{"formula": "PtZnSn2", "sg": "P-3m1, #164", "case": "(11-20) slab, 8.8-Å-thick slab", "xc": "GGA-PBE", "surface energy [J/m2]": 0.73}
{"formula": "Co3Pd", "sg": "Imm2", "case": "(100) surface, 3.9 Å film", "xc": "MEAM (force field)", "surface energy [J/m2]": 2.15}
{"formula": "ZrSiC2", "sg": "R3m, #160", "xc": "PET-OMat-S (machine-learned potential)", "heat of formation [eV/atom]": -0.01}
{"formula": "FeRu", "sg": "P4/mmm, #123", "case": "(110) slab, 9.1-Å-thick slab", "xc": "GGA-PBE", "remark": "doubtful", "density of states within about 0.2 eV of the Fermi energy [states/eV per atom]": 1.743}
{"formula": "HfS2", "sg": "P63mc, #186", "xc": "PBE+D3(BJ)", "heat of formation [eV/atom]": -1.70}
{"formula": "Ga6PAs5", "sg": "P3m1, #156", "case": "substitutional Si impurity at the Ga site (site 4 of 6), substituted fraction x = 1/18", "xc": "GGA-PBEsol", "a [Å]": 3.989, "unit-cell edge length c [Å]": 19.38, "average distance from the dopant site to its 4 nearest neighbors [Å]": 2.347, "change in cell volume per atom [%]": 0.216}
{"formula": "TaSnSe4", "sg": "P-3m1, #164", "case": "neutral Sn-site vacancy, 24-atom cell, μi = μi(pure element)", "xc": "PET-OMat-S (machine-learned potential)", "remark": "doubtful: it includes the strain energy of another functional's geometry", "formation enthalpy [eV]": 2.95}
{"formula": "SnGe2SeTe2", "sg": "P3m1, #156", "xc": "HSE", "computed Eg [eV]": 0.78}
{"formula": "MnP-type NiGe", "case": "(110) slab, 8.7-Å-thick slab", "xc": "GGA-PBEsol", "average distance from each atom to its closest neighbor [Å]": 2.285, "z_max − z_min of the slab's atomic positions [Å]": 7.838, "shortest interatomic contact [Å]": 2.232}
{"formula": "GeSi9", "sg": "Cm", "case": "neutral Si vacancy (site 9 of 9), 30-atom cell, Si-rich", "xc": "GGA-PBEsol", "formation enthalpy [eV]": 3.42}
{"formula": "NbZr3O8", "sg": "Pmm2", "case": "neutral Zr vacancy (site 1 of 2), 24-atom cell", "xc": "GGA-PBE", "average outward displacement of the defect's nearest neighbors [Å]": 0.274, "maximum host-atom displacement Δr_max [Å]": 1.104}
{"formula": "TiTaAl4", "sg": "Amm2", "case": "(010) surface, 7.8 Å film", "xc": "LDA", "density of states within about 0.2 eV of the Fermi energy [states/eV per atom]": 0.516}
{"formula": "BaSrF4", "sg": "Pmn21", "xc": "GGA-PBE", "remark": "doubtful", "reciprocal of the direction-averaged inverse hole effective mass [m_0]": 3.414}
{"formula": "LaTaO4", "sg": "I-4m2", "case": "(100) surface, 10.0 Å film", "xc": "GGA-PBEsol", "average distance from each atom to its closest neighbor [Å]": 2.003, "z_max − z_min of the slab's atomic positions [Å]": 9.133, "shortest interatomic contact [Å]": 1.770}
{"formula": "GeSi2N4", "sg": "I-42d, #122", "xc": "rSCAN", "computed widest DOS gap near the Fermi level EF [eV]": 3.664, "computed E_LUMO − E_HOMO [eV]": 3.664}
{"formula": "ordered In0.5Ga0.25Al0.25As", "sg": "Cm, #8", "xc": "LDA", "a [Å]": 7.142, "cell length b [Å]": 4.127, "unit-cell edge length c [Å]": 13.71, "ρ [g/cm^3]": 5.226, "average distance from each atom to its closest neighbor [Å]": 2.494, "mean bond length at the As site for 4-fold coordination [Å]": 2.529}
{"formula": "BaSrRh4Ge4", "sg": "C2/m", "case": "(010) surface, 6.3 Å film", "xc": "GGA-PBEsol", "average distance from each atom to its closest neighbor [Å]": 2.572, "z_max − z_min of the slab's atomic positions [Å]": 4.887, "shortest interatomic contact [Å]": 2.351}
{"formula": "ordered Cd0.2Zn0.8Te", "sg": "I-4m2, #119", "case": "(100) slab, 6.6-Å-thick slab", "xc": "GGA-PBE", "computed direct gap Eg,dir [eV]": 1.580}
{"formula": "MgGeP2", "sg": "I-42d, #122", "case": "(110) slab, 6.2-Å-thick slab", "xc": "GGA-PBE", "surface energy [J/m2]": 0.71}
{"formula": "TiCoGe", "sg": "P31m, #157", "case": "neutral B at an interstitial site, 27-atom supercell", "xc": "GGA-PBE", "maximum host-atom displacement Δr_max [Å]": 0.270}
{"formula": "Ga3AsSb2", "sg": "Cmc21, #36", "case": "(110) slab, 12.4-Å-thick slab", "xc": "r2SCANh+D4", "CBM depth below vacuum [eV]": 3.66}
{"formula": "HfSnO4", "sg": "Cmmm, #65", "case": "substitutional N impurity at the O site (next to 1 Hf and 2 Sn), substituted fraction x = 1/16", "xc": "SevenNet-l3i5 (machine-learned potential)", "substitution energy E_sub [eV]": 4.77}
{"formula": "CrZnTe2", "sg": "R-3m, #166", "xc": "PET-OMat-S (machine-learned potential)", "remark": "not the ground state", "volume per atom [Å^3/atom]": 23.7}
{"formula": "2H-SiC", "sg": "P63mc", "case": "(10-10) surface, 16.0 Å film, hydrogen-capped", "xc": "HSE06@PBE", "CBM depth below vacuum [eV]": 2.03}